Calculated properties

GGA-PBEsol gives Cu2AuCl3 in P-3m1 (remark: without LO-TO splitting) a highest Γ-point phonon frequency of 225 cm⁻¹. GGA-PBE predicts that ordered Sn0.25Si0.25Ge0.5 in P3m1, #156 (+1.5% uniaxial strain along [1-100]) has a strain energy per atom of 1.688 meV/atom and a uniaxial stress (tension positive) of 1.387 GPa. GGA-PBE gives ordered Hf0.25Ti0.75O2 in P2, #3 (+1% biaxial strain in the (001) plane) a reciprocal of the direction-averaged inverse hole effective mass of 2.021 mₑ. GGA-PBE predicts that ordered AlAs0.5Sb0.5 in R3m, #160 (-4.5% uniaxial strain along [0001]) (remark: without LO-TO splitting) has a highest Γ-point phonon frequency of 366 cm⁻¹. GGA-PBE predicts that O6 Sn1 Ti2 in C222, #21 has a calculated band gap of 3.60 eV. r2SCAN+rVV10 predicts that Ga2 K1 Na1 O4 in P1, #1 (remark: doubtful: it includes the strain energy of another functional's geometry) has a formation energy of -2.03 eV/atom. PET-OMAD-S (machine-learned potential) predicts that HfTi2Mo3N6 in P3m1 (+1.6% biaxial strain in the (0001) plane) has a cell volume per atom of 10.2 Å³ per atom. GGA-PBE predicts that CdZn2S3 in P3m1 (+2.4% biaxial strain in the (0001) plane) (remark: without LO-TO splitting) has a highest Γ-point phonon frequency of 316 cm⁻¹. B3LYP gives ordered GeS1.75Se0.25 in R3m, #160 a calculated band gap of 1.22 eV. r²SCAN predicts that Cu5 O4 Tl3 in C2, #5 has a ρ of 7.609 g/cc, a mean nearest-neighbour distance of 2.007 angstrom, a cell length a of 6.159 angstrom, a b-axis lattice constant of 7.931 angstrom, a length of lattice vector c of 9.010 angstrom and a ∠(a, c) of the conventional cell of 99.39 °. GGA-PBEsol predicts that Ge2 Si2 Ti1 Zr1 in C2, #5 (+1% biaxial strain in the (001) plane) has a cell volume per atom of 16.1 Å³ per atom. rev-vdW-DF2 gives Ag1 Cu2 Ti1 W1 in I4mm, #107 a N(E) within ~0.2 eV of EF of 0.887 states/eV per atom. MACE-MPA-0 (machine-learned potential) gives B2 TiRu (+3.6% biaxial strain in the (111) plane, other dimensions held) (remark: without LO-TO splitting) a highest Γ-point phonon frequency of 184 cm⁻¹. GGA-PBEsol gives W3MoSe12 in P4/mmm a formation energy of 0.23 eV/atom. PET-MAD-S 1.6 (machine-learned potential) predicts that Cu1 K1 N2 Ti1 in P-4m2, #115 has a c11 of 166.1 GPa, a c12 of 81.48 GPa, a c13 of 27.89 GPa, a c33 of 110.0 GPa and a c44 of -8.11 GPa. r²SCAN predicts that Co1 Li1 O4 Sb1 in Imma, #74 has a maximum spin magnetic moment on a single atom of 2.670 Bohr magnetons. Stillinger-Weber (force field) predicts that an isolated sheet of ordered W0.5Mo0.5Te2 has a mean in-plane stiffness (2D Young's modulus) of 82.09 N/m. r2SCAN+rVV10 predicts that Bi1 In2 Sb1 in P4mm, #99 has a cell volume per atom of 29.8 Å³ per atom. r2SCAN+rVV10 gives S2 Se2 Ti1 Zr1 in P3m1, #156 a minimum optical phonon frequency ω_min at the Γ point (imaginary modes negative) of 29.05 cm⁻¹. PET-OMat-S+D3(BJ) (machine-learned potential) gives ordered Mg0.5Zn0.5O in Pmc21, #26 (+1% uniaxial strain along [100]) a cell volume per atom of 12.0 Å³ per atom. PET-OMat-S (machine-learned potential) predicts that Au2 Co1 Ni1 Sn4 in P2/m, #10 (+3% biaxial strain in the (100) plane) has a cell volume per atom of 20.8 Å³ per atom. GGA-PBEsol predicts that Co1 O6 Ta2 in C2/m, #12 has a net magnetization of 0.33 μB/atom. HSE06@PBE predicts that Cs2 Hf1 S3 in P21/m, #11 (-1.5% uniaxial strain along [001]) has a calculated smallest valence-to-conduction band gap at the same k-point of 2.541 eV. DFT-LDA predicts that L12 TiPd3 in Pm-3m (remark: doubtful) has a N(E) within ~0.2 eV of EF of 0.359 states/eV per atom.